When an O atom (bonded to 1 In, 1 Ga and 2 Zn; 3.23 Å from the defect) at an O vacancy (charge +2; the missing O was bonded to 2 In and 2 Zn; nearest metals Zn at 2.0 Å, In at 2.2 Å, In at 2.5 Å, Zn at 2.6 Å and Ga at 3.1 Å) in InGaZnO4 with an amorphous structure is calculated with DFT-r2SCAN (remark: not checked against measurements; a learned potential made the glass; includes a lasting rearrangement of the glass; without the cell's charged background, about 0.2 eV higher per unit of positive charge; with the core hole its sign may differ), the initial-state ΔBE(O 1s) vs. the O mean in the defect-free film is 0.14 eV and the initial-state O 1s core-level shift (CLS) from the same atom's binding energy in the pristine structure is 0.13 eV.